Simulation summary

At the r2SCAN+U level, tricalcium magnesium disilicate (Ca₃MgSi₂O₈) (space group No. 26) (remark: without LO-TO splitting) shows a highest phonon wavenumber at q = 0 (without LO–TO splitting) of 945 cm^-1.

According to r2SCANh, Li₂SnSiS₄ (space group No. 8) (remark: without LO-TO splitting) has a highest phonon wavenumber at q = 0 (without LO–TO splitting) of 518 cm^-1.

According to r2SCAN, SrLaZnRuO₆ (space group No. 7) (remark: without LO-TO splitting) has a highest phonon wavenumber at q = 0 (without LO–TO splitting) of 709 cm^-1.

At the r2SCAN level, Sc2HfO5 (space group Cmcm) (remark: without LO-TO splitting) shows a highest phonon wavenumber at q = 0 (without LO–TO splitting) of 748 cm^-1.